With HSE06 ΔSCF, we obtain for an O atom (bonded to 1 H at 1.02 Å and 2 In at 2.09 to 2.29 Å; bonded to the added H; 0.9 Å into the amorphous In3GaZn2O8 from the interface) at an O vacancy with added 2 H (charge +4; 2.0 Å into the amorphous In3GaZn2O8 from the interface) in a stack of amorphous Al₂O₃/amorphous In₃GaZn₂O₈ heterostructure (remark: atoms' shifts narrowly missed their lab check; one small model of the interface; includes a wider rearrangement of the stack; the passivant doesn't stay bonded at the defect) a core-level shift (CLS) of O 1s from its mean binding energy inside the pristine (defect-free) amorphous In₃GaZn₂O₈ of 2.19 eV.
With PBEsol ΔSCF on HSE06 geometries, we obtain for an O atom (bonded to 1 Al at 1.77 Å and 1 Ga at 1.80 Å with an angle of 116°; 1.8 Å from the defect's centre; 0.1 Å into the amorphous Al2O3 from the interface) at a Ga dangling bond (backed by two As and one O) (charge +1; 0.9 Å into the In0.5Ga0.5As from the interface) in a stack of Al₂O₃ on the cation-terminated In₀.₅Ga₀.₅As(001) surface (remark: atoms' shifts narrowly missed their lab check; one small model of the interface; the alloy is an ordered stand-in) an O 1s CLS vs. the same atom with the defect absent of 0.66 eV, an initial-state contribution to the O 1s core-level shift relative to the same atom without the defect of 0.78 eV and a final-state (screening) contribution to the O 1s binding energy shift relative to the same atom in the defect-free structure of -0.12 eV.
With r2SCAN ΔSCF, we obtain for Sr_Hf in ordered Hf₀.₅Zr₀.₅O₂ [No. 7] (polar orthorhombic phase, Hf and Zr in alternate (001) planes, charge -2, atom: O with 1 Zr at 1.99 Å, 1 Hf at 2.01 Å and 1 Sr at 2.26 Å, 2.3 Å from the defect) (remark: such values missed their lab check) an O 1s core-level shift relative to the same site in the perfect crystal of -0.78 eV, an O 1s BE shift referenced to the mean over O sites in the pristine host of -1.00 eV, an initial-state contribution to the O 1s core-level shift relative to the same site in the perfect crystal of -0.83 eV and a final-state contribution to the O 1s core-level shift relative to the same site in the perfect crystal of 0.05 eV.
With HSE06 ΔSCF on r2SCAN geometries, we obtain for an O atom (neighbours Zn at 1.89 Å (which has 4 O), Ga at 1.92 Å (4 O), Ga at 1.95 Å (4 O), Zn at 2.09 Å (4 O)) in non-crystalline In–Ga–Zn oxide with [In]:[Ga]:[Zn] = 1:1:2 (defect-free, melt-quenched sample 6) (remark: not checked against measurements; a learned potential made the glass) an O 1s core-level binding energy shift relative to the O average in the defect-free film of 1.54 eV.